Simulation summary

Sc2InS (space group R3m); WC; N(E) within ~0.2 eV of E_F 0.579 states/eV per atom; average electron speed at the Fermi level 3.496 10⁵ m/s
VPd₂ (space group Immm), +2% (010) biaxial strain; rev-vdW-DF2; N(E) within ~0.2 eV of E_F 0.866 states/eV per atom; average electron speed at the Fermi level 3.742 10⁵ m/s
Sr2Si3 (space group Cmcm), +2.4% biaxial strain in the (001) plane, other dimensions held; DFT (PBEsol); N(E) within ~0.2 eV of E_F 0.497 states/eV per atom; strain energy E_s 9.326 meV per atom; average in-plane normal stress (+ tensile, − compressive) 2.610 GPa
Y₄AsP₂Se (space group P2/m); hybrid DFT (HSE06); N(E) within ~0.2 eV of E_F 0.197 states/eV per atom; arithmetic mean of the Voigt and Reuss shear moduli 61.12 GPa; Young's modulus (Voigt–Reuss–Hill average) 148.7 GPa; Poisson's ratio (Hill) 0.217; polycrystalline longitudinal sound velocity 5.768 km/s; isotropic aggregate V_S 3.469 km/s
WReSeS3, sheet, +2% uniaxial strain along a shortest lattice vector, other dimensions held; DFT (r2SCAN); N(E) within ~0.2 eV of E_F 0.539 states/eV per atom; strain energy E_s 2.153 meV per atom; uniaxial membrane stress (negative in compression) 0.869 N/m
FeCoGa (space group P3m1); DFT (r2SCAN); N(E) within ~0.2 eV of E_F 0.652 states/eV per atom; electron spin polarization in an energy window around E_F -43.86 %; largest single-site spin moment (m_max) 2.755 μB
Sc2OsPd (space group P4/mmm), on the lattice of Sc2OsNi; DFT-LDA; N(E) within ~0.2 eV of E_F 0.277 states/eV per atom
Ta₅W₃ (space group R32), +2% axial strain along [0001] at fixed cross-section; DFT (PBEsol); N(E) within ~0.2 eV of E_F 1.104 states/eV per atom; strain energy E_s 6.204 meV per atom; stress along the uniaxial loading direction (positive for tension) 5.727 GPa
Au₂Nb₂SeS₅ (space group Cm); LAK; N(E) within ~0.2 eV of E_F 0.027 states/eV per atom
Pt₂CoNiGe₂ (space group P-4m2), in the Pt₂NiPdGe₂ lattice; DFT (PBEsol); N(E) within ~0.2 eV of E_F 0.496 states/eV per atom
CsCl-type CoSi (space group Pm-3m), +1.6% uniaxial strain along [001], other dimensions held; DFT (PBEsol); N(E) within ~0.2 eV of E_F 0.876 states/eV per atom; average electron speed at the Fermi level 2.536 10⁵ m/s; electron spin polarization in an energy window around E_F -53.75 %; largest single-site spin moment (m_max) 0.492 μB; strain energy E_s 0.948 meV per atom; stress along the uniaxial loading direction (positive for tension) 2.712 GPa
RhNi₂Cu₂Al₅ (space group P4mm); DFT-LDA; N(E) within ~0.2 eV of E_F 0.350 states/eV per atom